Computed values

monoclinic hafnium oxide, interstitial B, M_tot = 1 μ_B at q = -2, M_tot = 0 μ_B at q = -3, metastable state at q = -2 by hybrid DFT (HSE06) (remark: one charge is never the lowest (negative U)) → generalised configuration coordinate offset ΔQ between the -2 and -3 charge states 2.71 amu^½ Å, maximum ionic displacement between the -2 and -3 charge states 0.22 Å
P21/c Hf0.5Zr0.5O2 with 12.5% of the cations replaced by Al and 12.5% by Ta, zero stress, one Hf12Zr12Al4Ta4O64 special quasirandom structure (SQS) by r2SCAN+rVV10 → εr^S (static, mean) 19.4, lowest principal static dielectric constant at constant strain 16.2, median principal value of the static relative permittivity tensor, constant strain 20.2, largest eigenvalue of the static dielectric tensor at fixed strain 21.8
F on O's site in amorphous In-Ga-Zn oxide (In:Ga:Zn = 1:2:1), at an O site originally bonded to Ga at 1.84 Å, Ga at 1.93 Å, In at 2.10 Å, Zn at 2.30 Å by HISS (remark: a learned potential made the glass; not checked against measurements; one site in one model) → ΔE_rxn of O vacancy filling (½F2 reference, charge 0 → +1, EF = EC, negative when favored) -3.57 eV, ΔE_rxn of O vacancy filling (½F2 reference, charge +2 → +1, EF = EC, negative when favored) -5.06 eV
adsorbed MoO2Cl2 on unpassivated Si(100) with a p(2×2) buckled-dimer reconstruction, coverage 0.85 per nm², reacted: split into MoO2Cl (on Si) and Cl (on Si), 1 Mo-Cl bond opened by RPBE-D3//r2SCAN+rVV10 (remark: the same calculation in r2SCAN+rVV10 missed its lab check; other products may be lower) → reactive adsorption energy relative to the gas-phase molecule (negative = exothermic) -3.09 eV